DFT results

## half-Heusler NiMnSb in F-43m, (110) surface, 10.3 Å film
DFT (PBEsol) results
remark: doubtful: the average over energy may be far from the value at the Fermi level itself, and can even change the other way
spin polarization around the Fermi energy: 69.47 %